Task: estimate the LDA result for a (110)-oriented iron surface (Fm-3m) (3.6 Å thin film) (remark: doubtful).
Answer: density of states within about 0.2 eV of the Fermi level 2.264 states/eV per atom